DFT results

At the r²SCAN+rVV10 with HSE06 band edges level, the ZnSe(110) [F4̄3m]/LaScO₃(100) [Pnma] interface shows a valence band offset of ZnSe with respect to LaScO₃ of 2.14 eV and a conduction band offset of ZnSe with respect to LaScO₃ of -1.36 eV.

According to r²SCAN with hybrid band edges, the a-Si₀.₆Y₀.₄O₁.₃₁N₀.₃₃/4H-SiC interface (remark: a learned potential made the glass; this method failed a lab check: barrier for electrons) has a conduction band discontinuity (Si₀.₆Y₀.₄O₁.₃₁N₀.₃₃ relative to 4H-SiC) of 1.51 eV.

At the r²SCAN+rVV10 level, R3m MoS2(0001) on P4/nmm LaOF(101) shows an interfacial work of separation of 0.358 J m⁻², a shortest nearest-neighbour distance across the interface of 2.94 Å and an interface dipole Δ of 0.105 eV.

At the r²SCAN+rVV10 level, a film of MgO(100) [Fm3̄m] on RbTmS₂(0001) [R3̄m] shows an interfacial work of separation of 0.131 J m⁻², a shortest nearest-neighbour distance across the interface of 3.99 Å and an interface dipole Δ of 0.194 eV.

According to r²SCAN+rVV10, a film of Ag(110) [Fm3̄m] on MoO₃(100) [Pnma] has a shortest nearest-neighbour distance across the interface of 2.17 Å and an interface dipole Δ of -2.42 eV.

At the HSE06 with r²SCAN's spin-orbit shift level, a bilayer with ZrSSe on top of PtSTe (remark: unreliable, as it has next to no gap) shows a calculated band gap of PtSTe of 1.23 eV and a calculated band gap of ZrSSe of 1.38 eV.

At the r²SCAN+rVV10 level, a film of AlInP₂(100) [P4̄m2] [zincblende (110)] on GeO₂(110) [P4₂/mnm] shows an interfacial work of separation of 1.05 J m⁻², a shortest nearest-neighbour distance across the interface of 1.72 Å and an interface dipole Δ of -1.15 eV.

According to r²SCAN+rVV10, a film of TaS₂(0001) [P6₃/mmc] on Ru(101̄0) [P6₃/mmc], coincidence cell 2 has an interfacial work of separation of 2.33 J m⁻², a shortest nearest-neighbour distance across the interface of 2.24 Å and a junction contact potential of 1.30 eV.